Simulation summary

Crystal  Space group  Theory  Width of the hyperbolic region [eV]  Average interband contribution to Im(ε) in the 800–2500 nm range
Al7Ag2YCa2  R-3m, rhombohedral  DFT-r2SCAN  0.00  34
La6PdAg5  Cmmm  DFT-r2SCAN  0.00  22
NdIr2Si2  P4/nmm  DFT-r2SCAN  0.00  30
Ba2AgZn3  Cm  DFT-r2SCAN  0.00  37